Computed values

1. AgAlCd₂O₄ (I-42m), (110) surface, top layer AgAlO₂, then O, from the bulk band edges: DFT-r2SCAN ionization potential (IP) 5.70 eV